formula, space group, system, functional, remark, result
titanium monoboride (TiB), "Pnma, no. 62", "(001) facet, B-terminated, with Ti beneath", r2SCAN meta-GGA, -, direction-averaged surface stress (tensile positive) 1.5 N/m
AuBe5-type Cu₅Zr, -, "(110) facet, terminated by a half-occupied layer of Cu, with ZrCu₃ beneath", r2SCAN meta-GGA, -, specific surface energy 1.9 J m⁻²
ScNiSi (scandium nickel silicide), "Pnma, no. 62", "(001) facet, Sc-terminated, with Si beneath", r2SCAN meta-GGA, -, Δz of surface Sc (positive away from the slab center) -0.20 angstrom
indium gallium zinc oxide (ZnInGaO₄), "R3m, no. 160", lithium incorporated on the indium sublattice, r2SCAN with HSE06 band edges, -, 300 K emission peak width (FWHM) for capture of a CBM electron by the -1 charge state 0.59 eV
brannerite-type magnesium metavanadate, "C2/m, no. 12", chromium incorporated on the magnesium sublattice, r2SCAN with HSE06 band edges, further charges may be stable, 300 K emission peak width (FWHM) for capture of a CBM electron by the +4 charge state 0.54 eV
AgP₁₅ (silver phosphide), "P1̄, no. 2", "(11̄1) facet, terminated by 3 P, with 3 P and 3 P beneath, from the bulk band edges", r2SCAN+rVV10, -, E_vac − E_VBM 5.3 eV
GaCuSeS, "I2₁2₁2₁, no. 24", "(011) facet, Cu-terminated, with Se beneath and, on the other side, S-terminated, with Ga beneath", r2SCAN meta-GGA, -, mean E_surf 0.50 J m⁻²; azimuthally averaged mean surface stress (tensile > 0) 0.1 N/m
rhombohedral YOF, R-3m, interstitial Mo, r2SCAN with HSE06 band edges, further charges may be stable, (+3/+2) CTL above the VBM 2.22 eV; (+3/+2) CTL below the CBM 4.43 eV; (+2/+1) CTL above the VBM 4.01 eV; (+2/+1) CTL below the CBM 2.63 eV; (+1/0) CTL above the VBM 5.44 eV; (+1/0) CTL below the CBM 1.20 eV
ScGa3N4, Cm, "N vacancy, site 2a at 0.06 0 0.71", HSE06 hybrid DFT, further charges may be stable, "zero-phonon energy for electron capture at a centre of charge +2 2.46 eV; E_rel (e⁻ capture at q = +2) 0.83 eV; average vibrational quantum for electron capture by a centre of charge +2 43 meV; lower bound on the HR factor for electron capture at charge +2 19.3; classical NMP barrier (e⁻ capture, initial charge state +2) 0.80 eV; emission peak energy for radiative electron capture in charge state +2 1.63 eV"
Bi₆SeO₁₂, "R3̄, no. 148", -, r2SCAN with HSE06 band edges, -, p-type Fermi-level pinning energy relative to the valence band maximum 1.11 eV
Cs3B6H12Se4Br, P63mc, interstitial H, r2SCAN with HSE06 band edges, -, "zero-phonon energy for electron capture at a centre of charge 0 3.45 eV; E_rel (e⁻ capture at q = 0) 1.25 eV; average vibrational quantum for electron capture by a centre of charge 0 134 meV; classical NMP barrier (e⁻ capture, initial charge state 0) 0.96 eV; emission peak energy for radiative electron capture in charge state 0 2.19 eV; 300 K emission peak width (FWHM) for capture of a CBM electron by the 0 charge state 0.97 eV"
HgUO₈Te₂, "C2/m, no. 12", -, r2SCAN+rVV10, -, U–O nearest-neighbor distance 1.80 angstrom; Te–O nearest-neighbor distance 1.88 angstrom; Hg–O nearest-neighbor distance 2.06 angstrom